DFT results

Calculations on Ba2HfTaO6 (P4/mmm) with DFT-PBE yield an electronic density of states near the Fermi level (within about 0.4 eV) of 0.192 states/eV per atom, a G_VRH of 91.63 GPa, a Young's modulus E in the Hill approximation of 232.7 GPa, a C11 of 325.5 GPa, a C12 of 86.59 GPa and a C13 of 92.71 GPa.
With DFT-r2SCAN, we obtain for neutral antisite Ti on the Mo sublattice in La2TiMoN4 (P-6m2) (32-atom supercell) an electronic density of states near the Fermi level (within about 0.4 eV) of 0.231 states/eV per atom.
With DFT-PBE, we obtain for Si substituting for In (next to 3 P and 1 Sb) in In4PAsSb2 (R3m) (-0.5% equibiaxial strain parallel to (0001), Si doping level 25%) (remark: doubtful) an electronic density of states near the Fermi level (within about 0.4 eV) of 0.205 states/eV per atom.
Calculations on WTi5C6 (C2/m) with DFT-PBE yield an electronic density of states near the Fermi level (within about 0.4 eV) of 0.268 states/eV per atom.
With rev-vdW-DF2, we obtain for PtMoTe4 (P-6m2) an electronic density of states near the Fermi level (within about 0.4 eV) of 0.452 states/eV per atom.
With DFT-PBEsol, we obtain for neutral O in an interstitial position in rock salt ZrN (Fm-3m) (32-atom supercell) an electronic density of states near the Fermi level (within about 0.4 eV) of 0.329 states/eV per atom.
With DFT-r2SCAN, we obtain for a neutral O interstitial in WN (P63mc) (36-atom cell) an electronic density of states near the Fermi level (within about 0.4 eV) of 0.514 states/eV per atom.
With DFT-PBEsol, we obtain for CrB-type NiB an electronic density of states near the Fermi level (within about 0.4 eV) of 0.310 states/eV per atom.
Calculations on S substituting for N (site 3 of 4) in HfTi6N7 (I4/mmm) (x_S = 7.14%) with DFT-r2SCAN yield an electronic density of states near the Fermi level (within about 0.4 eV) of 0.375 states/eV per atom.
With rSCAN, we obtain for a neutral vacant Rh site in antifluorite Rh2P (24-atom supercell) an electronic density of states near the Fermi level (within about 0.4 eV) of 0.340 states/eV per atom.
With WC, we obtain for CoRh2CuAl8 (Cmmm) an electronic density of states near the Fermi level (within about 0.4 eV) of 0.413 states/eV per atom.
Calculations on GeSi2C2Sn (I-4m2) with r2SCAN+rVV10 yield an electronic density of states near the Fermi level (within about 0.4 eV) of 0.107 states/eV per atom.
With PBE+SOC, we obtain for As substituting for Se (next to 2 Nb and 1 W) in a sheet of NbWS2Se2 (with 25% arsenic and +1.6% equibiaxial strain in the sheet plane) an electronic density of states near the Fermi level (within about 0.4 eV) of 0.531 states/eV per atom.
With r2SCAN+rVV10, we obtain for the (11-20) VSe surface (P6_3/mmc) (film 5.5 angstroms in thickness) (remark: not the ground state) an electronic density of states near the Fermi level (within about 0.4 eV) of 0.480 states/eV per atom, a spin polarization ratio near the Fermi energy of 13.52 % and a maximum atom-resolved spin moment of 2.028 μ_B.
With rSCAN, we obtain for B2 AlCo (Pm-3m) (remark: doubtful) an electronic density of states near the Fermi level (within about 0.4 eV) of 0.388 states/eV per atom.
Calculations on Fe substituting for Mo (site 3 of 3) in Ti3Mo3Al2C4 (P3m1) (1 of 12 replaced) with DFT-PBE yield an electronic density of states near the Fermi level (within about 0.4 eV) of 0.443 states/eV per atom, a spin polarization ratio near the Fermi energy of -4.39 %, a total spin magnetic moment of the cell of 1.679 μ_B and a maximum atom-resolved spin moment of 1.426 μ_B.
With DFT-r2SCAN, we obtain for Ti5ZrN6 (P-3m1) an electronic density of states near the Fermi level (within about 0.4 eV) of 0.390 states/eV per atom.
With rev-vdW-DF2, we obtain for Bi substituting for S (site 2 of 4) in MoSTe (P3m1) (x_Bi = 25%) an electronic density of states near the Fermi level (within about 0.4 eV) of 0.292 states/eV per atom.
Calculations on Zr substituting for Hf in HfFe2 (Fd-3m) (12.5% Zr) with DFT-r2SCAN yield an electronic density of states near the Fermi level (within about 0.4 eV) of 0.475 states/eV per atom, a spin polarization ratio near the Fermi energy of -0.04 %, a total spin magnetic moment of the cell of 29.31 μ_B and a maximum atom-resolved spin moment of 2.469 μ_B.
Calculations on Fe substituting for Ni in NbNiSi (F-43m) (1 in 8) with DFT-PBEsol (remark: doubtful) yield an electronic density of states near the Fermi level (within about 0.4 eV) of 0.690 states/eV per atom.
With DFT-PBE, we obtain for a neutral native Pt interstitial in PtNi3Ge2Si2 (Pm) (32-atom supercell) an electronic density of states near the Fermi level (within about 0.4 eV) of 0.316 states/eV per atom.
With DFT-PBEsol, we obtain for W substituting for Nb in HfNbCN (P3m1) (x_W = 25%) (remark: doubtful) an electronic density of states near the Fermi level (within about 0.4 eV) of 0.263 states/eV per atom.
Calculations on Ti substituting for Sn (site 2 of 3) in SnGe (P3m1) (1 of 12 replaced) with DFT-PBEsol yield an electronic density of states near the Fermi level (within about 0.4 eV) of 0.267 states/eV per atom.
With AM05, we obtain for Al substituting for Ge in WGeSi (I4mm) (x_Al = 11.1%) (remark: doubtful: the average over energy may be far from the value at the Fermi level itself, and can even change the other way) an electronic density of states near the Fermi level (within about 0.4 eV) of 0.205 states/eV per atom.